First-principles data

At the r2SCAN+rVV10 + transition-state theory with a kT/h prefactor level, a Ge dangling bond (backed by two Si and one Ge) near the interface of SiO2 on relaxed Si0.75Ge0.25(001) (0.9 Å into the Si0.75Ge0.25 from interface 1, total charge 0, reaction: Ge• + HF → Ge-F + H) (remark: one path at one site in one model; the released atom ends up bonded, not free; not checked against measurements) shows a log10 of the zero-point-corrected forward rate per second (at 125 °C) of -0.2 and a log10 of the zero-point-corrected forward rate per second (at 400 °C) of 5.4.
At the RPBE + transition-state theory with a kT/h prefactor level, an unsaturated As bond with As, Ga and In back-bonds, one each, near the interface of Al2O3 on As-terminated In0.5Ga0.5As(001) (1.4 Å into the In0.5Ga0.5As from interface 2, the lower As-terminated (001) face of In0.5Ga0.5As against Al2O3, total charge 0, reaction: among the atoms of As-H + HF, a step that breaks As-H, As-H and Al-F and forms As-F and H-H) (remark: one path at one site in one model; a more direct path may be much lower; more than one step, with one saddle converged; no saddle lies above both ends; not checked against measurements) shows a log10 of the zero-point-corrected forward rate per second (at 125 °C) of -9.2 and a log10 of the zero-point-corrected forward rate per second (at 400 °C) of 0.1.